Computed values

formula; symmetry; case; functional; remark; result
Ba6TeSe3S2; C2/m, #12; holes; r2SCAN+SOC; -; "highest power factor over relaxation time (300 K) 4.8 ×10¹⁰ W/(m K² s); highest power factor over relaxation time (600 K) 11 ×10¹⁰ W/(m K² s); highest power factor over relaxation time (900 K) 19 ×10¹⁰ W/(m K² s)"
Cu2ZnSnSeS3; P1, #1; electron transport; HSE06+SOC; -; "highest power factor over relaxation time (300 K) 3.6 ×10¹⁰ W/(m K² s); highest power factor over relaxation time (600 K) 12 ×10¹⁰ W/(m K² s); highest power factor over relaxation time (900 K) 22 ×10¹⁰ W/(m K² s)"
silver bismuth sulfide (AgBiS2); R-3m, #166; electron transport; HSE06+SOC; -; "highest power factor over relaxation time (300 K) 7.7 ×10¹⁰ W/(m K² s); highest power factor over relaxation time (600 K) 14 ×10¹⁰ W/(m K² s); highest power factor over relaxation time (900 K) 22 ×10¹⁰ W/(m K² s)"
Cu2InAlSe4; I-42m; electrons; HSE06+SOC; -; "highest power factor over relaxation time (with a coefficient of at least 100 microvolt per K, 600 K) 3.9 ×10¹⁰ W/(m K² s); highest power factor over relaxation time (with a coefficient of at least 100 microvolt per K, 900 K) 8.7 ×10¹⁰ W/(m K² s)"
Ag2GeP2; I-42d; holes; HSE06+SOC; -; "highest power factor over relaxation time (300 K) 2.0 ×10¹⁰ W/(m K² s); highest power factor over relaxation time (600 K) 5.3 ×10¹⁰ W/(m K² s); highest power factor over relaxation time (900 K) 9.4 ×10¹⁰ W/(m K² s)"
NaCl-type strontium telluride; -; holes; HSE06+SOC; -; "highest power factor over relaxation time (300 K) 5.3 ×10¹⁰ W/(m K² s); highest power factor over relaxation time (600 K) 14 ×10¹⁰ W/(m K² s); highest power factor over relaxation time (900 K) 25 ×10¹⁰ W/(m K² s)"
ruthenium zirconium silicide Ru2ZrSi; Fm-3m, #225; electron transport; HSE06+SOC; -; "highest power factor over relaxation time (300 K) 43 ×10¹⁰ W/(m K² s); highest power factor over relaxation time (600 K) 86 ×10¹⁰ W/(m K² s); highest power factor over relaxation time (900 K) 110 ×10¹⁰ W/(m K² s)"
yttrium aluminum oxide Y4Al4O11; Pm, #6; holes; r2SCAN+SOC; -; "highest power factor over relaxation time (300 K) 5.0 ×10¹⁰ W/(m K² s); highest power factor over relaxation time (600 K) 11 ×10¹⁰ W/(m K² s); highest power factor over relaxation time (900 K) 15 ×10¹⁰ W/(m K² s)"
barium carbide (BaC2); C2/c, #15; electron transport; HSE06+SOC; -; highest power factor over relaxation time (with a coefficient of at least 100 microvolt per K, 900 K) 21 ×10¹⁰ W/(m K² s)
Sr2TaN3; C2/c; electrons; HSE06+SOC; -; "highest power factor over relaxation time (300 K) 14 ×10¹⁰ W/(m K² s); highest power factor over relaxation time (600 K) 24 ×10¹⁰ W/(m K² s); highest power factor over relaxation time (900 K) 32 ×10¹⁰ W/(m K² s)"
hexagonal gallium(III) sulfide; P61, #169; holes; r2SCAN+SOC; -; "highest power factor over relaxation time (300 K) 11 ×10¹⁰ W/(m K² s); highest power factor over relaxation time (600 K) 18 ×10¹⁰ W/(m K² s); highest power factor over relaxation time (900 K) 20 ×10¹⁰ W/(m K² s)"
calcium metatantalate (CaTa2O6); Pm-3, #200; electron transport; r2SCAN+SOC; -; "highest power factor over relaxation time (with a coefficient of at least 100 microvolt per K, 300 K) 11 ×10¹⁰ W/(m K² s); highest power factor over relaxation time (with a coefficient of at least 100 microvolt per K, 600 K) 37 ×10¹⁰ W/(m K² s)"
CdPtF6; R-3; holes; HSE06+SOC; The holes are so heavy that they may hop rather than move in bands, which the calculation assumes; "highest power factor over relaxation time (300 K) 6.7 ×10¹⁰ W/(m K² s); highest power factor over relaxation time (600 K) 4.2 ×10¹⁰ W/(m K² s); highest power factor over relaxation time (900 K) 3.0 ×10¹⁰ W/(m K² s)"
ZnSO4; Pnma; electrons; r2SCAN+SOC; -; "highest power factor over relaxation time (300 K) 2.9 ×10¹⁰ W/(m K² s); highest power factor over relaxation time (600 K) 8.0 ×10¹⁰ W/(m K² s); highest power factor over relaxation time (900 K) 14 ×10¹⁰ W/(m K² s)"
ordered Cd0.5Zn0.5Te; R3m, #160; holes; HSE06+SOC; -; highest power factor over relaxation time (with a coefficient of at least 100 microvolt per K, 300 K) 4.6 ×10¹⁰ W/(m K² s)
HgGeSe; Pmn21, #31; electron transport; HSE06+SOC; -; "highest power factor over relaxation time (with a coefficient of at least 100 microvolt per K, 300 K) 6.7 ×10¹⁰ W/(m K² s); highest power factor over relaxation time (with a coefficient of at least 100 microvolt per K, 600 K) 19 ×10¹⁰ W/(m K² s); highest power factor over relaxation time (with a coefficient of at least 100 microvolt per K, 900 K) 49 ×10¹⁰ W/(m K² s)"
Dy2O2(CN2); P-3m1; holes; HSE06 hybrid DFT; -; "highest power factor over relaxation time (300 K) 19 ×10¹⁰ W/(m K² s); highest power factor over relaxation time (600 K) 38 ×10¹⁰ W/(m K² s); highest power factor over relaxation time (900 K) 53 ×10¹⁰ W/(m K² s)"
Cu2ZnGeTe2S2; C2, #5; holes; r2SCAN+SOC; The undoped crystal's own electrons and holes change the coefficient by 10 μV/K or more up to 10¹⁹ per cm³ at 600 K and up to 10²⁰ at 900 K, and the second set's often at heavier doping and lower temperature too. Those values, of which some even have their sign reversed, hang on the gap, and on giving electrons and holes the same relaxation time. r2SCAN usually makes a gap too narrow. HSE06 gives these bands a gap of 0.93 eV; highest power factor over relaxation time (with a coefficient of at least 100 microvolt per K, 300 K) 9.3 ×10¹⁰ W/(m K² s)
silver copper indium selenide AgCuIn2Se4; I-42m, #121; holes; r2SCAN+SOC; The undoped crystal's own electrons and holes change the coefficient by 10 μV/K or more up to 10¹⁹ per cm³ at 300 K, up to 10²⁰ at 600 K and up to 10²⁰ at 900 K, and the second set's often at heavier doping and lower temperature too. Those values, of which some even have their sign reversed, hang on the gap, and on giving electrons and holes the same relaxation time. r2SCAN usually makes a gap too narrow. HSE06 gives these bands a gap of 0.59 eV; "highest power factor over relaxation time (300 K) 12 ×10¹⁰ W/(m K² s); highest power factor over relaxation time (600 K) 37 ×10¹⁰ W/(m K² s); highest power factor over relaxation time (900 K) 59 ×10¹⁰ W/(m K² s)"
ZrOTe; P4/nmm, #129; holes; r2SCAN+SOC; The undoped crystal's own electrons and holes change the coefficient by 10 μV/K or more up to 10¹⁸ per cm³ at 600 K and up to 10¹⁹ at 900 K, and the second set's often at heavier doping and lower temperature too. Those values hang on the gap, and on giving electrons and holes the same relaxation time. r2SCAN usually makes a gap too narrow. HSE06 gives these bands a gap of 1.03 eV; "highest power factor over relaxation time (300 K) 12 ×10¹⁰ W/(m K² s); highest power factor over relaxation time (600 K) 42 ×10¹⁰ W/(m K² s); highest power factor over relaxation time (900 K) 76 ×10¹⁰ W/(m K² s)"
BiCuSnS4; Imma; electrons; r2SCAN+SOC; The undoped crystal's own electrons and holes change the coefficient by 10 μV/K or more up to 10¹⁹ per cm³ at 300 K, up to 10²⁰ at 600 K and up to 10²⁰ at 900 K, and the second set's often at heavier doping and lower temperature too. Those values hang on the overlap, and on giving electrons and holes the same relaxation time. r2SCAN can close a real gap. HSE06 gives these bands a gap of 0.29 eV; "highest power factor over relaxation time (300 K) 4.4 ×10¹⁰ W/(m K² s); highest power factor over relaxation time (600 K) 14 ×10¹⁰ W/(m K² s); highest power factor over relaxation time (900 K) 22 ×10¹⁰ W/(m K² s)"
calcium scandium telluride CaSc2Te4; P2/m, #10; holes; r2SCAN+SOC; The undoped crystal's own electrons and holes change the coefficient by 10 μV/K or more up to 10¹⁸ per cm³ at 300 K, up to 10¹⁹ at 600 K and up to 10²⁰ at 900 K, and the second set's often at heavier doping and lower temperature too. Those values hang on the gap, and on giving electrons and holes the same relaxation time. r2SCAN usually makes a gap too narrow. HSE06 gives these bands a gap of 0.54 eV; "highest power factor over relaxation time (with a coefficient of at least 100 microvolt per K, 300 K) 2.4 ×10¹⁰ W/(m K² s); highest power factor over relaxation time (with a coefficient of at least 100 microvolt per K, 600 K) 10 ×10¹⁰ W/(m K² s)"
C8H8Cl2N4Zn; Ccce, #68; electron transport; HSE06+SOC; -; "highest power factor over relaxation time (300 K) 7.8 ×10¹⁰ W/(m K² s); highest power factor over relaxation time (600 K) 13 ×10¹⁰ W/(m K² s); highest power factor over relaxation time (900 K) 13 ×10¹⁰ W/(m K² s)"
CsAl(NH2)4; P4/n, #85; electron transport; HSE06+SOC; -; "highest power factor over relaxation time (300 K) 2.6 ×10¹⁰ W/(m K² s); highest power factor over relaxation time (600 K) 7.3 ×10¹⁰ W/(m K² s); highest power factor over relaxation time (900 K) 13 ×10¹⁰ W/(m K² s)"